DFT results

| crystal | space group | system | functional | remark | electron effective mass [m₀] | measured |
|---|---|---|---|---|---|---|
| orthorhombic HgO | - | - | LMBJ | - | 1.17 | - |
| Si<sub>2</sub>HCl<sub>5</sub> | P2<sub>1</sub>/c | uniaxial [001] strain of +3.6%, laterally clamped | rVV10 | doubtful | 1.98 | - |
| AlN | F-43m | at 9 GPa | SCAN+rVV10 | - | 0.37 | - |
| C4H7BrINTe2 | Cc | at 6 GPa | r2SCAN+D4 | - | 1.52 | - |
| InB<sub>6</sub>As<sub>7</sub> | R3 | - | SOGGA | - | 0.32 | - |
| C<sub>5</sub>H<sub>3</sub>I<sub>2</sub>N | Fmm2 | at a pressure of 3 GPa | PBEsol+D3(BJ) | - | 0.68 | - |
| Cd<sub>3</sub>MgTe<sub>4</sub> | I-42m | biaxially strained by +1.5% in the (110) plane, cell otherwise fixed | PBEsol | - | 0.09 | - |
| alpha-SnSe | Pnma | uniaxial [001] strain of +1.5%, laterally clamped | vdW-DF-C09 | - | 0.22 | - |
| BiAg<sub>3</sub>Rb<sub>2</sub>KSb | R3m | - | HLE17 | doubtful | 0.23 | - |
| fergusonite NbYO<sub>4</sub> | C2/c | - | HSE06 | doubtful | 1.28 | - |
| Ga3BP4 | I-42m | I-42m order | r2SCAN | - | 0.32 | - |
| Ne | Fm-3m | - | MN15-L | - | 0.77 | Ne (solid, Fm-3m): electron mass = 0.5 m_e (from Wannier series of CH3I impurity, impurity exciton spectra) |